HfSe3 (hafnium triselenide) in P21/m, neutral missing selenium atom (VSe) by HSE06+D3 => change of the net moment by a vacancy 0.00 μB
ZnMnSi2O6 in P21/c, neutral Mn vacancy by r2SCAN+U => change of the net moment by a vacancy 3 μB
TiRe3 in Immm, neutral Ti vacancy by r²SCAN => change of the net moment by a vacancy 0.00 μB
Mg7SiN6 in Ibam, neutral missing nitrogen atom (VN) by r²SCAN (remark: unsure) => change of the net moment by a vacancy 0.00 μB
Ti2Ir6B in Fm-3m, neutral missing titanium atom (VTi) by r²SCAN => change of the net moment by a vacancy 0.00 μB
Mg4Te3Se in Pmn21, neutral Mg vacancy by r2SCAN+rVV10 => change of the net moment by a vacancy 0.00 μB
Ba2ZnAs2 in Ibam, neutral missing zinc atom (VZn) by r²SCAN => change of the net moment by a vacancy 0.00 μB
Nd2InTe in R-3m, neutral missing indium atom (VIn) by r2SCAN+rVV10 (remark: 4f moments left out) => change of the net moment by a vacancy 0.00 μB
Nd2NiMnO6 double perovskite, neutral missing manganese atom (VMn) by r2SCAN+U (remark: 4f moments left out) => change of the net moment by a vacancy -7 μB
Rb2MnF4 (rubidium tetrafluoromanganate(II)) in I4/mmm, neutral missing manganese atom (VMn) by r2SCAN+U => change of the net moment by a vacancy 3 μB
Tb5HgSe4 in I4/m, neutral Se vacancy by r2SCAN+rVV10 (remark: 4f moments left out) => change of the net moment by a vacancy 0.00 μB
CdIn3AsTe4 in P1, neutral missing cadmium atom (VCd) by r2SCAN+rVV10 => change of the net moment by a vacancy 1.28 μB